Simulation summary

According to r²SCAN+rVV10, substitutional nitrogen at the O site in the 180° polarization domain wall lying on (100) in Pca2_1 Hf0.5Zr0.5O2 (tetragonal pattern maintained, in-register polar layers, cation planes alternating along the c axis, defect charge -1, position (0.25, 0.25, 0.25) in nonpolar parent coordinates, O site with CN = 4, DW area per defect 51 Å²) (remark: not checked against measurements; the fixed cell favours places midway through a step; uncorrected for its images' field, which can attract the wall) has a trapping energy of the defect at the domain wall, positive if attractive of -0.018 eV.
According to r²SCAN+rVV10, C replacing N at the 180° (10-10) DW in wurtzite-phase AlN (zigzag inversion domain boundary (IDB*), charge state q = -1, one defect per 93 Å² of wall) (remark: not checked against measurements; uncorrected for its images' field, which can attract the wall) has a trapping energy of the defect at the domain wall, positive if attractive of 0.034 eV and an absolute energy difference between the two domains of 0.000 eV.
At the r²SCAN+rVV10 level, paired Gd_Hf and V_O at the 180° DW on (010) in o-Hf0.5Zr0.5O2 (Pca2_1) (polar layers in register with no change of tetragonal pattern, alternating cation planes normal to c, complex with q = +1 at (0, 0, 0) and (0.25, -0.25, 0.25) referred to the non-polar parent cell, O site in 3-fold coordination, domain boundary area of 53 Å² per complex) (remark: not checked against measurements; the wall slides freely from some places; the wall is held partway through a step, so it depends on the defects' spacing; uncorrected for its images' field, which can attract the wall) shows a trapping energy of the defect at the domain wall, positive if attractive of 0.600 eV.
At the LDA on r²SCAN+rVV10 geometries level, the Mg-for-Ga and O-for-N co-substitution pair at the (10-10) 180° domain wall of wurtzite-structure GaN (zigzag 180° wall of IDB* type, supercell charge 0, defect coordinates (0.333, 0.667, 0), (-0.333, 0.333, 0) in the cell of the non-polar parent, A = 99 Å² per defect) (remark: not checked against measurements) shows a trapping energy of the defect at the domain wall, positive if attractive of 0.305 eV and an absolute energy difference between the two domains of 0.000 eV.
According to HSE06 on r²SCAN+rVV10 geometries, La in place of Hf paired with a vacancy of O at the 180° domain wall on (010) in polar orthorhombic (Pca21) HfO2 (with the tetragonal pattern reversed and the polar layers in register, which is locally Pbca, charge +1, defect at (0, 0, 0) and (0.25, -0.25, 0.25) of the non-polar parent's cell, 3-fold O site, one defect per 53 Å² of wall) (remark: not checked against measurements; the defect's form is only metastable; a lower form on the path isn't counted; uncorrected for its images' field, which can attract the wall) has a trapping energy of the defect at the domain wall, positive if attractive of -0.040 eV.
At the HSE06 on r²SCAN+rVV10 geometries level, Ca replacing a host Li atom at the 180° domain wall lying in the (11-20) plane of ferroelectric LiNbO3 (R3c) (Y wall, defect charged +1, at (0.25, 0.25, 0.25) of the rhombohedral cell of the unpolarized parent, 82 Å² of wall for each defect) (remark: not checked against measurements; uncorrected for its images' field, which can attract the wall) shows a trapping energy of the defect at the domain wall, positive if attractive of 0.030 eV and an absolute energy difference between the two domains of 0.001 eV.
At the PBEsol on r²SCAN+rVV10 geometries level, Al in place of Hf paired with a vacancy of O at the 180° domain wall on (100) in polar orthorhombic (Pca21) HfO2 (with the tetragonal pattern kept and the polar layers in register, charge +1, defect at (0, 0, 0) and (0.25, -0.25, 0.25) of the non-polar parent's cell, 3-fold O site, one defect per 51 Å² of wall) (remark: not checked against measurements; the wall slides freely from some places; the fixed cell favours places midway through a step; uncorrected for its images' field, which can attract the wall) shows a trapping energy of the defect at the domain wall, positive if attractive of 0.219 eV.
According to r²SCAN+rVV10, a vacancy of Li at the 180° domain wall on (11-20) in R3c LiTaO3 (Y wall, defect charged -1, at (0.25, 0.25, 0.25) of the rhombohedral cell of the unpolarized parent, 81 Å² of wall for each defect) (remark: not checked against measurements; uncorrected for its images' field, which can attract the wall) has a trapping energy of the defect at the domain wall, positive if attractive of 0.065 eV and an absolute energy difference between the two domains of 0.000 eV.